Simulation summary

compound	space group	system	functional	remark	result	experiment
VMoS₄	No. 187	Cr-for-vanadium substitution (Cr_V), 1 out of 4	PBE+D3(BJ)	-	density of states within about 0.4 eV of the Fermi energy 0.317 states/eV per atom; spin polarisation in the vicinity of the Fermi level -19.84 %; net μ_spin per cell 0.710 μ_B; maximum spin magnetic moment on a single atom 0.950 μ_B	-
W2C	P-31m	Ti substituting for W, 16.7% Ti	DFT (LDA)	-	density of states within about 0.4 eV of the Fermi energy 0.448 states/eV per atom	-
body-centered tetragonal zinc oxide(100) surface	-	8.3 Å thick film	HSE06@PBE	-	EA 4.16 eV	ZnO (P63mc): electron affinity 4.4 eV
ZrYCl₂	-	neutral Y-on-Zr antisite defect (YZr) in a sheet, 36-atom supercell, elemental reference states	DFT-r2SCAN	doubtful: it includes the strain energy of another functional's geometry	formation energy E_f -0.50 eV	-
W3MoSe4Te4	Pm	neutral Mo-on-W antisite (next to 2 Se, 4 Te and 2 W), 24-atom cell, from the pure elements	rev-vdW-DF2	-	formation energy E_f -0.47 eV	-
ZrPtGe2	Pmn21	neutral Zr interstitial, 32-atom cell	DFT-PBEsol	-	largest host-atom relaxation distance 2.012 Å	-
WSBr	No. 216	-	DFT-HSE06	-	calculated width of the largest electronic gap close to EF 1.894 eV; calculated energy gap between occupied and unoccupied states 1.894 eV	-
ordered GaAs₀.₅Sb₀.₅	No. 156	-	MACE-MPA-0 (machine-learned potential)	-	enthalpy of formation -0.22 eV/atom	-
ordered Mg₀.₂₅Cd₀.₂₅Zn₀.₅Se₀.₂₅S₀.₇₅	No. 8	-	DFT-r2SCAN	-	calculated energy gap 2.31 eV	-
alpha′-Ag3In	Pm-3m	neutral In vacancy, 32-atom cell, In-rich	DFT-PBE	doubtful: it includes the strain energy of another functional's geometry	formation energy E_f 0.41 eV	-
monoclinic hafnium oxide(001) surface	No. 14	7.8 Å thick film	DFT (LDA)	doubtful: it includes the strain energy of another functional's geometry	surface formation energy 1.89 J/m^2	-
MnCo(10-10) surface	No. 166	4.2 Å thick film	DFT-PBEsol	doubtful	average nearest-neighbour interatomic distance 2.201 Å; distance between the top and bottom atomic planes of the slab 2.788 Å; minimum nearest-neighbour distance 2.128 Å	-
AgBi2S3Br	P21/m	(010) surface, 6.0 Å film	DFT-PBEsol	-	ionization energy 5.66 eV	-
ordered Sc₀.₅Ga₀.₅N(10-10) surface	No. 166	5.4 Å thick film	DFT-r2SCAN	-	calculated energy gap 1.19 eV	-
Ga2Al2SiO8	Cm	N substituting for O (next to 2 Al and 1 Si), 6.25% N	DFT-PBEsol	-	net μ_spin per cell 1 μ_B; maximum spin magnetic moment on a single atom 0.525 μ_B	-
SrSnMoO6	P312	(11-20) surface, 10.7 Å film	HSE06@PBE	-	calculated Eg (direct) 3.488 eV	-
NiCoFe₂(110) surface	No. 123	4.1 Å thick film	DFT-PBE	-	net magnetization 2.06 Bohr magnetons per atom	-
Cd₂CaP₂(11-20) surface	No. 164	6.5 Å thick film	PBE0@PBE	-	ionization energy 5.18 eV	-
Al₄Ni₃Cu	No. 229	-	DFT-r2SCAN	-	density of states within about 0.4 eV of the Fermi energy 0.322 states/eV per atom	-
TiNbCo4	F-43m	-	DFT-PBE	-	density of states within about 0.4 eV of the Fermi energy 1.527 states/eV per atom; spin polarisation in the vicinity of the Fermi level -11.28 %; maximum spin magnetic moment on a single atom 0.431 μ_B	-
Heusler AlNi₂Ti(110) surface	-	8.3 Å thick film	DFT-PBEsol	doubtful: it includes the strain energy of another functional's geometry	surface formation energy 2.05 J/m^2	-
Co3NiSi8	Fmmm	Fe substituting for Co (site 2 of 2), 1 in 6	PET-OMat-S (machine-learned potential)	-	substitution energy E_sub 0.50 eV	-
LaSbTe(100) surface	No. 129	8.8 Å thick film	DFT-PBE	-	EA 4.24 eV	-
Ga₄Pt	No. 68	-	optB88-vdW	doubtful: it includes the strain energy of another functional's geometry	enthalpy of formation -0.26 eV/atom	-